Computed values

Task: estimate the r²SCAN+rVV10 result for rhombohedral Ca3Y3ScAl6Sn3O24 in R-3c, no. 167.
Answer: modulus of rigidity 85 GPa and E 215 GPa

Q: What does r²SCAN+rVV10 give for monoclinic Ag2PbAl2Sn3S8 in P21/c, no. 14?
A: The atomic volume is 23.3 Å³/atom.

Q: What does band alignment (HSE06, as a correction to r²SCAN+rVV10) give for the (11-1) surface of Cu2GaAlSe2S2 in C2?
A: The height of the HSE06 conduction band edge above the water reduction level at pH 7 is 0.27 eV, the depth of the valence band edge below the water oxidation level at pH 7 with the HSE06 hybrid functional is 0.72 eV and the limiting overpotential available for splitting neutral water on the most stable crystal face at the HSE06 level is 0.27 eV.

Q: What does r2SCAN meta-GGA give for the (221) face of L12 FePd3?
A: The surface energy σ is 1.80 J m-2.

Task: estimate the r²SCAN+D4 result for the (0001) face of hexagonal tantalum molybdenum sulfide Ta3MoS6 in P6322, no. 182.
Answer: workfunction 3.90 eV

Task: estimate the HSE06 with spin-orbit coupling where it matters, over all directions result for monoclinic WSiO5 in C2/c, no. 15.
Answer: electron effective mass 1.24 m_e

Task: estimate the HSE06 hybrid DFT result for tetragonal magnesium bismuth telluride Mg5Bi2Te2 in P42/nmc, no. 137.
Answer: calculated E_g^dir 1.28 eV and calculated fundamental gap including spin–orbit effects 1.02 eV

Task: estimate the r²SCAN+rVV10 result for the (100) face of tetragonal cesium indium aluminum telluride Cs3In2AlTe6 in I4/mcm, no. 140.
Answer: surface energy σ 0.28 J m-2